beta-Si3N4 [P63/m], Al on Si's site next to B on Si's site, charge -1, spin 1/2, about Cs symmetry / DD-PBE0 on HSE06 geometries / net spin on all the Al atoms: 0.00 electrons / net spin on all the B atoms: -0.01 electrons / net spin on all the N atoms: 1.00 electrons / net spin on all the Si atoms: 0.01 electrons